Calculated properties

PET-OMat-S (machine-learned potential) predicts that In6PSb5 (space group P-4m2) has a cell volume per atom of 34.7 Å³/atom.

DFT-LDA predicts that Al5Cu2NiCo2 (space group P4mm) (biaxially strained by +1.5% in the (001) plane) has a magnetic moment per atom of 0.01 Bohr magnetons per atom.

DFT (PBE) gives Ti3C2Si MAX phase (biaxially strained by +1.5% in the (0001) plane) a density of states within about 0.4 eV of the Fermi energy of 0.317 states/eV per atom, an elastic strain energy of 6.405 meV/atom and an average in-plane stress (tensile positive) of 5.674 GPa.

DFT (PBEsol) predicts that SnHfPb2O6 (space group P4mm) has a computed direct band gap of 2.602 eV.

DFT (PBEsol) predicts that rhombohedral TiBaO3 has a total energy with respect to the Pm-3m structure of -3.76 meV/atom.

DFT-LDA gives YAlO3 (space group P3m1) a conduction-band effective mass of 0.39 m_0.

WC gives Ta2TiC2 (space group R-3m) (on the lattice of Ta2VC2) a total DOS at the Fermi energy of 0.219 states/eV per atom.

CHGNet 0.3.0 (machine-learned potential) predicts that L12 TaIr3 (space group Pm-3m) (+0.75% biaxial strain in the (001) plane) has an elastic strain energy of 0.834 meV/atom and an average in-plane stress (tensile positive) of 1.139 GPa.

DFT (r2SCAN) gives TaLuO4 (space group P-4m2) (remark: doubtful) a conduction-band effective mass of 0.73 m_0.

SevenNet-l3i5 (machine-learned potential) predicts that Ti2MnFe (space group P4/mmm) has an E_form of -0.47 eV per atom.

PET-MAD-S 1.6 (machine-learned potential) gives cubic perovskite AlBiO3 (space group Pm-3m) (at a pressure of 4 GPa) a cell volume per atom of 10.4 Å³/atom.

HSE06@PBE predicts that an atomically thin sheet of Tl4O3 (strained -2% along both in-plane axes) has a computed direct band gap of 2.183 eV.

DFT-LDA gives TiZrPb2O6 (space group I4mm) (biaxially strained by -1.6% in the (001) plane) (remark: doubtful) a conduction-band effective mass of 0.79 m_0.

r2SCAN+rVV10 predicts that MoReS4 (space group Cm) has a density of states within about 0.2 eV of the Fermi energy of 0.442 states/eV per atom.

DFT (PBEsol) predicts that VTiC2 (space group P-6m2) (remark: without LO-TO splitting) has a top zone-centre optical mode of 749 1/cm.

SevenNet-l3i5+D3(BJ) (machine-learned potential) predicts that HfSSe (space group P21/m) (-0.8% uniaxial strain along [001]) has a lowest zone-center optical phonon frequency (negative if imaginary) of 60.33 1/cm.

SevenNet-0 (machine-learned potential) predicts that RuIrBr6 (space group P-31m) (remark: doubtful: it includes the strain energy of another functional's geometry) has an E_form of -0.41 eV per atom.

optB88-vdW predicts that Sn2Si3C4Ge (space group R3m) (at a pressure of 4.5 GPa) has a density of states within about 0.2 eV of the Fermi energy of 0.186 states/eV per atom.

AM05 gives Ge4Sn (space group C2/m) a computed band gap of 0.00 eV.

GLLB-SC predicts that Ga3PAs2 (space group P6_3mc) has a computed direct band gap of 1.117 eV.

DFT (PBE) gives CuNiRh (space group Fmm2) a mass density of 9.790 g/cm3, a mean nearest-neighbour (NN) spacing of 2.487 angstrom, a lattice parameter a of 2.675 angstrom, a b-axis length of 4.413 angstrom, a c lattice constant of 12.94 angstrom and an average of the 14 shortest interatomic distances from the Rh site of 2.746 angstrom.

DFT (r2SCAN) gives Al2BN3 (space group P3m1) (at a pressure of 6 GPa) a harmonic mean of the directional hole effective masses of 0.824 m_0.

DFT (PBEsol) predicts that layered hexagonal AlN (space group P63/mmc) (started as P63/mmc) has an energy relative to wurtzite of 91.58 meV/atom.

Measurements on CaF2 (Fm-3m) find a size of the birefringence of 0.0025 (evaporated film, from columnar microstructure, optic axis normal to film). Measurements on unstrained CaF2 (Fm-3m) find an electronic permittivity of 2.04. Measurements on unstrained CaF2 (phase not stated) find a refractive index of 1.434 (bulk value). DFT (PBE) predicts that CaF2 (space group P4_2/mnm) (biaxially strained by +3.6% in the (001) plane) has a lowest zone-center optical phonon frequency (negative if imaginary) of 84.68 1/cm, a mean clamped-ion dielectric constant of 2.043, an orientationally averaged refractive index in the long-wavelength limit of 1.429 and a double refraction (n_e − n_o) of 0.031.